First-principles data

Task: estimate the GGA-PBEsol result for InAl6P7 (I-4m2).
Answer: calculated width of the largest electronic gap close to EF 1.350 eV and calculated gap between the highest occupied and lowest unoccupied levels 1.350 eV

Task: estimate the GGA-PBEsol result for a neutral Cd vacancy (next to 2 S and 2 Te) in Cd4S3Te (P-4m2) (32-atom cell) (remark: doubtful: the moment doesn't fit the electron count, so bands are partly filled on this k-mesh).
Answer: calculated width of the largest electronic gap close to EF 0.545 eV and calculated gap between the highest occupied and lowest unoccupied levels 0.000 eV

Q: What does r2SCAN+rVV10 give for Lu replacing Ba (Lu_Ba) (7-fold site) in orthorhombic Ba₂SiO₄ (1 in 8)?
A: The calculated width of the largest electronic gap close to EF is 5.088 eV and the calculated gap between the highest occupied and lowest unoccupied levels is 0.000 eV.

Q: What does r²SCAN give for triclinic Cu1 F5 Hg1 (P1̄)?
A: The calculated width of the largest electronic gap close to EF is 1.748 eV and the calculated gap between the highest occupied and lowest unoccupied levels is 0.649 eV.